Computed values

C2GePTa4 in P-6m2, #187 was studied in r²SCAN, where its Fermi-level DOS projected onto Ta 5d orbitals (per eV per Ta atom) equals 0.39, its Fermi-level DOS projected onto Ge 4s orbitals (per eV per Ge atom) equals 0.017, its Fermi-level DOS projected onto Ge 4p orbitals (per eV per Ge atom) equals 0.16, its Fermi-level DOS projected onto C 2p orbitals (per eV per C atom) equals 0.072 and its Fermi-level DOS projected onto P 3p orbitals (per eV per P atom) equals 0.086.
LaMn2O12Sr3Ti2 in R-3m, #166 was studied in r2SCAN+U, where its average net Bader charge per Sr atom equals 1.63 e, its average net Bader charge per La atom equals 2.18 e, its average net Bader charge per Mn atom equals 1.93 e, its average net Bader charge per Ti atom equals 2.37 e and its average net Bader charge per O atom equals -1.31 e.
Within r²SCAN, Br4CaGe in C2, #5 is found to have a r2SCAN band gap before spin-orbit correction of 3.09 eV.
Within r²SCAN, Ga2Lu in Imma, #74 is found to have a worst-axis resistivity scaling figure of merit ρ0 × λ of 18.4 ×10⁻¹⁶ Ω m².
Within r²SCAN, CaHf4S8 in R-3m, #166 is found to have an atomic volume of 23.1 A^3/atom.
Within r²SCAN, Li2Na2O6TeZn in C2, #5 is found to have a density-of-states mass of conduction electrons of 0.46 mₑ, a CB effective density of states at room temperature of 7.8e+18 per cm³, a CB1–CB2 separation of 3.75 eV, a hole effective mass of 6.5 mₑ, a m*_DOS,h of 11 mₑ and an effective density of states at the valence band edge at room temperature of 8.9e+20 per cm³.
AgPdTi4 in P4/mmm, #123 was studied in r²SCAN, where its atomic volume equals 16.6 A^3/atom.
germanous oxide (GeO) in Pmn2_1, #31 was studied in r2SCAN+rVV10, where its number of electrons in occupied 4s states per Ge atom equals 1.4, its DOS-weighted average of E − E_VBM over occupied Ge 4s states equals -6.09 eV, its number of electrons in occupied 4p states per Ge atom equals 1.4, its DOS-weighted average of E − E_VBM over occupied Ge 4p states equals -4.33 eV, its number of electrons in occupied 2p states per O atom equals 4.9 and its DOS-weighted average of E − E_VBM over occupied O 2p states equals -5.38 eV.
Within r²SCAN, Fe7Ga3 in C2/m is found to have a slope of ln(magnetic moment) vs. ln(volume) of 0.71 and a bulk modulus of elasticity of 150 GPa.
Within r²SCAN, Cu4MgMnZn2 in P4/mmm, #123 is found to have an atomic volume of 13.2 A^3/atom.
Within r²SCAN, BaBr2EuH2 in P4mm, #99 is found to have an effective mass of electrons in the (001) plane of 0.45 mₑ and an electron effective mass along [001] of 0.93 mₑ.
Within r²SCAN, BiCuYb in P6_3mc, #186 is found to have a R(450 nm) of 58 %, a R(550 nm) of 47 %, a R(633 nm) of 42 % and a R(650 nm) of 41 %.
Within r2SCAN+rVV10, C2H3N3O5SZn2 in Pnma is found to have a number of electrons in occupied 2p states per N atom of 3.7, a DOS-weighted average of E − E_VBM over occupied N 2p states of -4.53 eV, a number of electrons in occupied 1s states per H atom of 0.6, a DOS-weighted average of E − E_VBM over occupied H 1s states of -6.70 eV, a number of electrons in occupied 3p states per S atom of 1.2 and a DOS-weighted average of E − E_VBM over occupied S 3p states of -6.54 eV.
Within r2SCAN+rVV10, Cl4F2Rb2Th in C2/m, #12 is found to have a distance between the nearest thorium and fluorine atoms of 2.15 Å, a distance between the nearest thorium and chlorine atoms of 2.73 Å and a distance between the nearest rubidium and fluorine atoms of 2.80 Å.
BaCsF6Zn in Imma, #74 was studied in r²SCAN, where its number of electrons in occupied 2p states per F atom equals 5.7 and its DOS-weighted average of E − E_VBM over occupied F 2p states equals -1.53 eV.
Within r2SCAN+rVV10, C12H9NO4S2 in P-1, #2 is found to have a CBM effective mass of 4.00 mₑ.
Within r²SCAN, GaPd8Si2 in C2/m, #12 is found to have a theoretical energy gap of 0.00 eV.
GaNbV4 in Cmmm, #65 was studied in r²SCAN, where its E_f equals -0.11 eV per atom.
Within r²SCAN, Ca4CuGa in I422 is found to have a Vzz(Ca) of 2.63 ×10²¹ V/m², an asymmetry parameter of the electric field gradient at Ca of 0.78, an abs(CQ) for Ca of 2.59 MHz, a highest ν_NQR(Ca) of 0.520 MHz, a Vzz(Cu) of -1.74 ×10²¹ V/m² and an asymmetry parameter of the electric field gradient at Cu of 0.00.
AlNiRuY2 in Imm2, #44 was studied in r²SCAN, where its Vzz(Y) equals -6.39 ×10²¹ V/m², its asymmetry parameter of the electric field gradient at Y equals 0.71, its Vzz(Ni) equals -6.26 ×10²¹ V/m², its asymmetry parameter of the electric field gradient at Ni equals 0.76, its abs(CQ) for Ni equals 24.5 MHz and its highest ν_NQR(Ni) equals 13.4 MHz.
Within r²SCAN, MoVW in C2/m, #12 is found to have a volume-specific absorption cross-section σ_abs/V of a small sphere in H₂O (400–700 nm) of 11 μm²/μm³ and a volume-specific absorption cross-section σ_abs/V of a small sphere in H₂O (700–1350 nm) of 4.0 μm²/μm³.
Al2BaZn2 in I4/mmm, #139 was studied in r²SCAN, where its volume-specific absorption cross-section σ_abs/V of a small sphere in H₂O (400–700 nm) equals 15 μm²/μm³ and its volume-specific absorption cross-section σ_abs/V of a small sphere in H₂O (700–1350 nm) equals 6.1 μm²/μm³.
As4Ca3Si2 in C2/c, #15 was studied in r²SCAN, where its hole mass 3° off the c-axis equals 0.20 mₑ, its hole effective mass along the b axis equals 1.2 mₑ and its effective hole mass along a direction tilted 3° from the normal to the b–c plane equals 1.2 mₑ.
Sr3Cu3Zn in Cmcm was studied in r²SCAN, where its Fermi-level DOS projected onto Sr 4d orbitals (per eV per Sr atom) equals 0.55, its Fermi-level DOS projected onto Cu 3d orbitals (per eV per Cu atom) equals 0.054 and its Fermi-level DOS projected onto Zn 3d orbitals (per eV per Zn atom) equals 0.006.